| Formula | Symmetry | Case | Theory | Remark | ⁵¹V anisotropic hyperfine coupling constant b (A$_{∥}$ = A$_{iso}$ + 2b) [MHz] |
|---|---|---|---|---|---|
| cubic BN | F$\bar{4}$3m | vanadium substitutional on B, charge -1, spin 3/2, about C3v symmetry, nucleus: V with 4 N at 1.85 to 1.86 Å, part of the defect and with the most spin | PBEsol on HSE06 geometries | transition-metal guests' couplings missed their lab check; the orbital term is left out, and may be large | 11.0 |